DFT results

At the r2SCAN+rVV10 level, rock-salt SrO with 8 Ba for Sr in 16 formula units (one quasi-random cell, stress-free, space group P1, pseudocubic axes a ≤ b ≤ c) (remark: not checked against measurements; includes local shifts around the defects) shows a mean polar displacement Δ_Sr along a of 0.002 Å, a mean Sr polar displacement along the b axis of 0.002 Å, an average Sr polar off-centering along c of 0.002 Å and an ionic polarization calculated from formal charges of 0.5 μC/cm2.